| crystal | symmetry | theory | electronic DOS at the Fermi energy [per eV per atom] |
|---|---|---|---|
| Hf2CoGa3 | Cm | DFT (r2SCAN) | 0.43 |
| ScZn2Ga3 | Cmmm, #65 | DFT (r2SCAN) | 0.30 |
| ZnAl3 | Pm-3m, #221 | DFT (r2SCAN) | 0.35 |
| Ba4Sn2F | I4/mmm | DFT (r2SCAN) | 0.56 |
| GdZn12 | I4/mmm, #139 | DFT (r2SCAN) | 0.18 |
| MnPd4Al5 | P4/mmm, #123 | DFT (r2SCAN) | 0.34 |
| Hf2MnPt | P4/mmm, #123 | DFT (r2SCAN) | 0.80 |
| Sr4Ni | Cmce | r2SCAN+rVV10 | 0.66 |
| Au7Zn2Al | P3m1, #156 | DFT (r2SCAN) | 0.30 |
| Rb3ThPu2Se6 | C2/m | r2SCAN+rVV10 | 0.74 |
| Zr3Ir2CuZn2Al | Amm2 | DFT (r2SCAN) | 0.57 |
| La2PdSb2 | P63mc, #186 | r2SCAN+rVV10 | 0.11 |
| Co2AuTa4Se12 | C2/m, #12 | r2SCAN+rVV10 | 0.22 |
| Ca3Ir4In7 | C2/m, #12 | DFT (r2SCAN) | 0.45 |
| Y4ZnSn3 | Pmm2 | DFT (r2SCAN) | 0.62 |
| Ni3ZnGa3 | Ia-3d | DFT (r2SCAN) | 0.33 |
| LaSc6Zr2 | P-6m2, #187 | DFT (r2SCAN) | 1.12 |
| CsMnN2 | Cmce, #64 | DFT (r2SCAN) | 0.24 |
| V2RuPt2 | C2/m, #12 | DFT (r2SCAN) | 0.71 |
| Zr2Ta4C3As3 | C2/c, #15 | DFT (r2SCAN) | 0.22 |
| Au5Si2Te7 | C2 | r2SCAN+rVV10 | 0.32 |
| La3Rh2PtSn3 | P-62m | DFT (r2SCAN) | 0.51 |
| Ti6AuZn | Pm-3 | DFT (r2SCAN) | 1.07 |
| Ni4IrZn3 | Pmma | DFT (r2SCAN) | 0.73 |
| YPd2Pt | P4/mmm | DFT (r2SCAN) | 0.48 |
| Sc4CuZn | P4/mmm, #123 | DFT (r2SCAN) | 0.82 |
| Na4NiMn3S8 | R-3m, #166 | DFT (r2SCAN) | 0.26 |
| SrScAs | I4/mmm | r2SCAN+rVV10 | 0.54 |
| Sc2ZrAs | Cmcm | DFT (r2SCAN) | 0.99 |
| La8Si5Sb | I-4, #82 | DFT (r2SCAN) | 0.71 |
| Ca3Ag2Au2 | Cmmm, #65 | DFT (r2SCAN) | 0.45 |
| Zr2Co4P3 | P-62m, #189 | DFT (r2SCAN) | 0.37 |